An O atom (bonded to 1 In, 1 Ga and 1 Zn; 3.10 Å from the defect) at interstitial H (charge +1; as a hydroxyl; nearest metals In at 2.6 Å, In at 2.7 Å, In at 2.7 Å, Zn at 2.7 Å and Zn at 3.6 Å) in a-InGaZnO$_4$ (low density, 5.24 g/cc) was studied in HSE06 on r2SCAN geometries (remark: such values missed their lab check; a learned potential made the glass), where its oxygen-17 quadrupolar coupling C_Q equals 4.39 MHz.